First-principles data

Compound; Space group; Case; Theory; Remark; Result
ordered Cu3In0.5Ga0.5; P-6m2; neutral copper vacancy (VCu) (site 1 of 2), calculated in a cell of 24 atoms; DFT-r2SCAN; -; DOS near EF (about ±0.4 eV) 0.312 states/eV per atom
PtAgCu3; I4mm; neutral hydrogen in an interstitial position (H_i), calculated in a cell of 25 atoms; HISS; doubtful; DOS near EF (about ±0.4 eV) 0.250 states/eV per atom
Ba2Sb2As3P; P1; -; DFT-r2SCAN; -; "DOS near EF (about ±0.4 eV) 0.082 states/eV per atom; energy of mixing ΔE_mix (reference states: BaSbAs2 and BaSbP2, both in space group C2/m) 6.268 meV per atom"
ordered Si0.5Sn0.5; I-4m2; -; r2SCAN+D3(BJ)-ATM; -; DOS near EF (about ±0.4 eV) 0.073 states/eV per atom
Ba7Bi3O2; I4/mmm; W substituting for Bi (9-fold site), 1 in 6; DFT-r2SCAN; -; DOS near EF (about ±0.4 eV) 0.330 states/eV per atom
Ta2Pt9Ag; P4/mmm; neutral platinum vacancy (VPt) (site 3 of 4), calculated in a cell of 24 atoms; revTPSS; -; DOS near EF (about ±0.4 eV) 0.453 states/eV per atom
CuCo2Sn2; Pmma; Al substituting for Sn (6-fold site), 25% Al; DFT (LDA); -; "DOS near EF (about ±0.4 eV) 0.775 states/eV per atom; spin polarization P close to the Fermi level -5.54 %; net spin magnetization integrated over the cell 0.614 μB; maximum local spin moment 0.178 μB"
PtPd4InGe; P4/mmm; -; DFT-PBEsol; -; DOS near EF (about ±0.4 eV) 0.520 states/eV per atom
hexagonal zirconium monoxide; -; magnesium-for-zirconium substitution (MgZr) (6-fold site), sublattice concentration 1/18; DFT-r2SCAN; -; DOS near EF (about ±0.4 eV) 0.184 states/eV per atom
SrLaNiO4; Cmcm; yttrium-for-lanthanum substitution (YLa), sublattice concentration 1/4; DFT-PBEsol; -; "DOS near EF (about ±0.4 eV) 0.199 states/eV per atom; spin polarization P close to the Fermi level -8.31 %; net spin magnetization integrated over the cell 1.531 μB; maximum local spin moment 0.352 μB"
WMoRhCo5; Amm2; -; DFT-r2SCAN; -; "DOS near EF (about ±0.4 eV) 0.636 states/eV per atom; spin polarization P close to the Fermi level 3.04 %; maximum local spin moment 0.953 μB"
K2CuPbN6O12; Fmmm; neutral oxygen vacancy (VO), calculated in a cell of 44 atoms; DFT-HSE06; -; "DOS near EF (about ±0.4 eV) 0.011 states/eV per atom; net spin magnetization integrated over the cell 0.000 μB; maximum local spin moment 0.670 μB"
Rh2Pd; P-3m1; -; DFT-PBEsol; -; DOS near EF (about ±0.4 eV) 1.555 states/eV per atom
corundum-type titanium(III) oxide; -; -; vdW-DF-cx; -; DOS near EF (about ±0.4 eV) 0.589 states/eV per atom
Sc5Al3; P4/mmm; -; mBEEF; -; DOS near EF (about ±0.4 eV) 0.825 states/eV per atom
ZrTi6VN4; Amm2; neutral titanium vacancy (Vac_Ti) (site 2 of 3), calculated in a cell of 24 atoms; MS2; -; DOS near EF (about ±0.4 eV) 0.574 states/eV per atom
SrPtAl2; R-3m; -; DFT-HSE06; -; DOS near EF (about ±0.4 eV) 0.545 states/eV per atom
PdCuSn4; Fmmm; -; HISS; -; DOS near EF (about ±0.4 eV) 0.330 states/eV per atom
CaIr2Si; I41/amd; -; DFT-r2SCAN; -; DOS near EF (about ±0.4 eV) 0.439 states/eV per atom
VCrIr6; P-6m2; cobalt-for-iridium substitution (Co_Ir) (site 2 of 2), sublattice concentration 1/18; DFT-PBEsol; -; DOS near EF (about ±0.4 eV) 0.667 states/eV per atom
HfZr2MoC4; P-1; fluorine-for-carbon substitution (FC) (next to 2 Hf, 1 Mo and 3 Zr), sublattice concentration 1/16; r2SCAN+SOC; -; DOS near EF (about ±0.4 eV) 0.277 states/eV per atom
Al4Zr2C5; R-3m; -; DFT (LDA); -; DOS near EF (about ±0.4 eV) 0.171 states/eV per atom
Ti5Se4; I4/m; lanthanum-for-titanium substitution (LaTi) (7-fold site), 10% La-doped; DFT-HSE06; -; DOS near EF (about ±0.4 eV) 0.464 states/eV per atom
Fe5Co3B4; Cm; neutral boron vacancy (VB) (next to 2 B, 1 Co and 7 Fe), calculated in a cell of 36 atoms; r2SCAN+rVV10; -; "DOS near EF (about ±0.4 eV) 0.553 states/eV per atom; spin polarization P close to the Fermi level -48.71 %; net spin magnetization integrated over the cell 48.33 μB; maximum local spin moment 2.769 μB"